Calculated properties

formula  space group  case  functional  electron-phonon coupling parameter  mean free path l_e of conduction electrons at 300 K [nm]
ZrAuZn2  Fm-3m  on the lattice of TiAuZn2  DFT-PBEsol  0.605  4.934